Calculated properties

Task: estimate the r²SCAN shifted to the HSE06 gap result for MgNa2Si5O12 pyroxene.
Answer: refractive index in the long-wavelength limit 1.62, electronic part of the relative permittivity (ε_el) 2.63, real refractive index (589 nm) 1.63, static electronic birefringence 0.010, birefringence value (Δn) at λ = 589 nm 0.010 and ν_d 85

Q: What does r²SCAN shifted to the HSE06 gap give for AuSr2O2Cl [No. 166]?
A: The refractive index in the long-wavelength limit is 1.90, the electronic part of the relative permittivity (ε_el) is 3.60, the real refractive index (589 nm) is 1.95, the static electronic birefringence is 0.005, the birefringence value (Δn) at λ = 589 nm is 0.002 and the ν_d is 23.